First-principles data

According to DFT-r2SCAN, the tetragonal TiNb2Ru3(110) surface (space group P4/mmm) (8.6 Å thick layer) has a work function Φ of 4.44 eV.

According to DFT-PBEsol, niobium-site titanium (site 1 of 2) in monoclinic Hf2Nb3C5 (space group C2/m) (sublattice concentration 1/9) has an electronic DOS in a window of about ±0.4 eV centered on the Fermi energy of 0.291 states/eV per atom.